First-principles data

* ZnInBr₃ (#1), substitutional silver impurity at the zinc site (Ag_{Zn}) (site 1 of 2), 1 of 6 replaced: DFT-PBEsol lattice constant a 6.321 Å, lattice constant b 6.669 Å, lattice constant c 8.392 Å, mean distance from the doped site to its 4 nearest neighbours 2.657 Å, change in volume per atom -3.439 %
* Zr2ZnAl (I4/mmm), Pb substituting for Al, 1 in 8: r2SCAN+rVV10 substitution energy 0.46 eV